1. cobalt interstitial in amorphous Y2Si2O7, in the -1 charge state, mean over the most stable site of each cell: DFT (r2SCAN) (remark: this method missed its lab check; a learned potential made the glass) first-neighbour distance of the Co atom 2.00 Å
2. cobalt interstitial in amorphous LaAlO3, in the +3 charge state, mean over the most stable site of each cell: DFT (r2SCAN) (remark: this method missed its lab check; a learned potential made the glass) first-neighbour distance of the Co atom 1.81 Å
3. cobalt interstitial in amorphous Y2O3, in the +1 charge state, mean over the most stable site of each cell: DFT (r2SCAN) (remark: this method missed its lab check; a learned potential made the glass) first-neighbour distance of the Co atom 1.83 Å
4. cobalt interstitial in amorphous GeO2, in the +2 charge state, mean over the most stable site of each cell: DFT (r2SCAN) (remark: this method missed its lab check; a learned potential made the glass) first-neighbour distance of the Co atom 1.97 Å